First-principles data

With B2GP-PLYP-D3(BJ)//ωB97X-D3(BJ), we obtain for the gas-phase ion-pair formation e⁻ + iBu → Me2C=CH2⁺ + H⁻ + e⁻ (parent molecule: isobutyl radical) (remark: not checked against measurements) a minimum energy thermochemically required for the reaction at 0 K of 9.70 eV.
With CCSD(T)//ωB97X-D3(BJ), we obtain for the gas-phase dissociative ionization e⁻ + GeH2Et → GeHEt⁺ + H + 2 e⁻ (remark: not checked against measurements) a minimum energy thermochemically required for the reaction at 0 K of 10.66 eV.
With ωB97M-V//ωB97X-D3(BJ), we obtain for the reaction RuH(PF3)3(g) + e⁻ → RuH(PF3)2(g) + PF3⁻(g) (remark: not checked against measurements) a minimum energy thermochemically required for the reaction at 0 K of 1.97 eV.
With B2GP-PLYP-D3(BJ)//ωB97X-D3(BJ), we obtain for the electron-induced dipolar dissociation of gaseous SiHCl2Br into Br⁻ and SiHCl2⁺ (remark: not checked against measurements) a minimum energy thermochemically required for the reaction at 0 K of 8.45 eV.
With B2GP-PLYP-D3(BJ)//ωB97X-D3(BJ), we obtain for the gas-phase dissociative ionization e⁻ + InMe3(NCMe) → InMe3⁺ + MeCN + 2 e⁻ (NCMe: acetonitrile) (remark: not checked against measurements) a minimum energy thermochemically required for the reaction at 0 K of 8.43 eV.
Calculations on dissociative electron attachment to gas-phase BClBr2 yielding BBr2⁻ + Cl with CCSD(T)//ωB97X-D3(BJ) (remark: not checked against measurements) yield a minimum energy thermochemically required for the reaction at 0 K of 3.27 eV.
With r²SCAN-D4//ωB97X-D3(BJ), we obtain for the gas-phase dissociative ionization e⁻ + RuI(CO)3 → Ru(CO)3⁺ + I + 2 e⁻ (remark: not checked against measurements) a minimum energy thermochemically required for the reaction at 0 K of 10.16 eV.
Calculations on the gas-phase ion-pair formation e⁻ + NbO(OMe) → NbO⁺ + OCH3⁻ + e⁻ with B2GP-PLYP-D3(BJ)//ωB97X-D3(BJ) (remark: not checked against measurements) yield a minimum energy thermochemically required for the reaction at 0 K of 9.87 eV.
Calculations on the gas-phase dissociative ionization e⁻ + Nb(NtBu)Br2 → NbBr2 + NtBu⁺ (rearranged) + 2 e⁻ with PBE0-D3(BJ)//ωB97X-D3(BJ) (remark: not checked against measurements) yield a minimum energy thermochemically required for the reaction at 0 K of 11.17 eV.
Calculations on the electron-induced dipolar dissociation of gaseous ZnH(SiH3) into H⁻ and Zn(SiH3)⁺ with B2GP-PLYP-D3(BJ)//ωB97X-D3(BJ) (remark: not checked against measurements) yield a minimum energy thermochemically required for the reaction at 0 K of 9.39 eV.
Calculations on the gas-phase dissociative electron attachment e⁻ + IrH2F → IrHF + H⁻ with r²SCAN-D4//ωB97X-D3(BJ) (remark: not checked against measurements; a ground state's spin is unsure) yield a minimum energy thermochemically required for the reaction at 0 K of 2.55 eV.
With B2GP-PLYP-D3(BJ)//ωB97X-D3(BJ), we obtain for gas-phase SiCl(OH)2⁺ production via e⁻ + SiCl(OH)3 → SiCl(OH)2⁺ + OH + 2e⁻ (remark: not checked against measurements) a minimum energy thermochemically required for the reaction at 0 K of 12.81 eV.
Calculations on the gas-phase dissociative electron attachment e⁻ + GeMe2Cl2 → GeMeCl2⁻ + CH3 with CCSD(T)//ωB97X-D3(BJ) (remark: not checked against measurements) yield a minimum energy thermochemically required for the reaction at 0 K of 0.53 eV.
With ωB97M-V//ωB97X-D3(BJ), we obtain for the gas-phase dissociative ionization e⁻ + IrS2 → IrS + S⁺ + 2 e⁻ (remark: not checked against measurements; spin-contaminated) a minimum energy thermochemically required for the reaction at 0 K of 14.22 eV.
With ωB97M-V//ωB97X-D3(BJ), we obtain for fragmentation of a free ScBr molecule into atomic scandium and the Br⁻ anion upon electron capture (remark: not checked against measurements; a ground state's spin is unsure) a minimum energy thermochemically required for the reaction at 0 K of 0.46 eV.
With r²SCAN-D4//ωB97X-D3(BJ), we obtain for the gas-phase dissociative electron attachment e⁻ + NbOF3 → NbF3⁻ + O (remark: not checked against measurements; a ground state's spin is unsure) a minimum energy thermochemically required for the reaction at 0 K of 7.01 eV.
Calculations on the gas-phase dissociative electron attachment e⁻ + MoO2(OEt) → MoO2 + OEt⁻ with ωB97M-V//ωB97X-D3(BJ) (remark: not checked against measurements) yield a minimum energy thermochemically required for the reaction at 0 K of 2.84 eV.
Calculations on the gas-phase dissociative electron attachment e⁻ + Ga(AsH3) → Ga⁻ + AsH3 with CCSD(T)//ωB97X-D3(BJ) (remark: not checked against measurements; an atom's spin-orbit lowering may be too small) yield a minimum energy thermochemically required for the reaction at 0 K of -0.15 eV.
With PBE0-D3(BJ)//ωB97X-D3(BJ), we obtain for the gas-phase dissociative electron attachment e⁻ + Ru(CO)2(PMe3) → Ru(CO)(PMe3)⁻ + CO (remark: not checked against measurements) a minimum energy thermochemically required for the reaction at 0 K of 1.51 eV.
With r²SCAN-D4//ωB97X-D3(BJ), we obtain for the gas-phase ion-pair formation e⁻ + SnH3(NEt2) → SnH3⁻ + NEt2⁺ (rearranged) + e⁻ (remark: not checked against measurements) a minimum energy thermochemically required for the reaction at 0 K of 5.64 eV.
Calculations on the gas-phase dissociative electron attachment e⁻ + PtMe(cod) → PtMe⁻ + cod (cod: 1,5-cyclooctadiene) with B2GP-PLYP-D3(BJ)//ωB97X-D3(BJ) (remark: not checked against measurements) yield a minimum energy thermochemically required for the reaction at 0 K of 0.80 eV.
Calculations on the gas-phase dissociative electron attachment e⁻ + SiMe3(NC4H8) → SiMe2(NC4H8) + CH3⁻ (ligand: pyrrolidino) with ωB97M-V//ωB97X-D3(BJ) (remark: not checked against measurements) yield a minimum energy thermochemically required for the reaction at 0 K of 3.90 eV.
Calculations on dissociative electron attachment to gas-phase B2Br4 yielding BBr2BBr⁻ + Br (parent molecule: diboron tetrabromide) with CCSD(T)//ωB97X-D3(BJ) (remark: not checked against measurements; a ground state's spin is unsure) yield a minimum energy thermochemically required for the reaction at 0 K of 2.04 eV.
Calculations on the gas-phase dissociative electron attachment e⁻ + CH2=CMeCOOMe → CH3OCO + CH3CCH2⁻ (parent molecule: methyl methacrylate) with CCSD(T)//ωB97X-D3(BJ) (remark: not checked against measurements) yield a minimum energy thermochemically required for the reaction at 0 K of 3.73 eV.